Formula & Method & Remark & Result \\
\hline
InGaN$_2$ (100) [Pmc2$_1$] [wurtzite (11-20)] on top of ZnGeP$_2$ (101) [I-42d] & r²SCAN+rVV10 & - & work of separation W$_{sep}$ 1.56 J/m^2; shortest interatomic distance across the interface 1.70 angstrom; interface dipole -0.718 eV \\
Mg$_2$Si (110) [Fm-3m] on top of BaTiO$_3$ (11-20) [R3m], fit 2 & r²SCAN+rVV10 & - & work of separation W$_{sep}$ 1.44 J/m^2; shortest interatomic distance across the interface 1.77 angstrom; interface dipole 0.496 eV \\
IrP$_3$ (110) [Im-3] on top of Si (110) [Fd-3m], fit 2 & r²SCAN+rVV10 & - & work of separation W$_{sep}$ 2.82 J/m^2; shortest interatomic distance across the interface 2.26 angstrom; interface dipole -0.657 eV \\
Si$_3$N$_4$ (10-10) [P6$_3$/m] on top of CuGaSe$_2$ (110) [I-42d] & r²SCAN+rVV10 & - & work of separation W$_{sep}$ 1.23 J/m^2; shortest interatomic distance across the interface 1.89 angstrom; interface dipole 0.114 eV \\
RbNdO$_2$ (0001) [R-3m] on top of MoTe$_2$ (0001) [P6$_3$/mmc] & r²SCAN+rVV10 & - & work of separation W$_{sep}$ 0.286 J/m^2; shortest interatomic distance across the interface 3.89 angstrom; interface dipole -2.42 eV \\
FeNi (100) [P4/mmm] on top of CdSnAs$_2$ (110) [I-42d] & r²SCAN+rVV10 & this method failed a lab check: work of separation & work of separation W$_{sep}$ 2.82 J/m^2 \\
Ga$_2$O$_3$ (0001) [R-3c] on top of Ge$_2$Sb$_2$Te$_5$ (0001) [P-3m1] & r²SCAN+rVV10 & - & work of separation W$_{sep}$ 0.444 J/m^2; shortest interatomic distance across the interface 2.88 angstrom; interface dipole 0.912 eV \\
RhSi (110) [P2$_1$3] on top of Mo$_2$C (010) [Pbcn] & r²SCAN+rVV10 & - & work of separation W$_{sep}$ 3.68 J/m^2; shortest interatomic distance across the interface 1.89 angstrom \\
Fm-3m Pt(110) on Cmcm YGe(010) & r²SCAN+rVV10 & - & work of separation W$_{sep}$ 4.57 J/m^2; shortest interatomic distance across the interface 2.45 angstrom; work function of Pt minus that of YGe 2.84 eV \\
BaHCl (001) [P4/nmm] on top of HfO$_2$ (001) [Pbca] & r²SCAN+rVV10 & - & work of separation W$_{sep}$ 0.948 J/m^2; shortest interatomic distance across the interface 2.59 angstrom; interface dipole -1.05 eV \\
HfN (100) [Fm-3m] on top of Rh (111) [Fm-3m] & r²SCAN+rVV10 & - & work of separation W$_{sep}$ 3.92 J/m^2; shortest interatomic distance across the interface 2.60 angstrom; work function of HfN minus that of Rh -2.99 eV \\
Ti$_3$AlC (110) [Pm-3m] on top of Al$_2$O$_3$ (0001) [R-3c] & r²SCAN+rVV10 & this method failed a lab check: work of separation & work of separation W$_{sep}$ 3.27 J/m^2 \\